DFT results

| Formula | Case | Functional | Remark | Minimum Ti–Si bond length [angstrom] | Largest bonded Ti–Si distance [angstrom] | Titanium–nitrogen bond distance to the adsorbate [angstrom] |
|---|---|---|---|---|---|---|
| bare C54-TiSi2(001) | surface Ti atom (bonded to 8 Si, and to N of the adsorbate; 0.1 Å above the adsorbate-free surface's top heavy atom; one of 2 alike) beside intact adsorbed Ti(NMe2)4, coverage 0.64 per nm² | r2SCAN+rVV10 | the thin slab distorts; the surface is metastable, as it has a lower form; partly dissociated, with a bond stretched by over 18% | 2.64 | 2.93 | 2.08 |